Simulation summary

chalcopyrite MgSnAs₂; G0W0@r²SCAN; electron complexity factor (G0W0): 0.9; me* (G0W0, lightest direction): 0.10 m₀; G0W0 electron effective mass along the heaviest direction: 0.10 m₀; assured n-type complexity factor calculated with G0W0: 0.9; assured conduction-band density of states effective mass in the G0W0 approximation: 0.10 m₀
Na₂ZnPtO₄ [P2/m]; G0W0@r²SCAN; electron complexity factor (G0W0): 1; me* (G0W0, lightest direction): 0.48 m₀; G0W0 electron effective mass along the heaviest direction: 0.75 m₀; assured n-type complexity factor calculated with G0W0: 1; assured conduction-band density of states effective mass in the G0W0 approximation: 0.59 m₀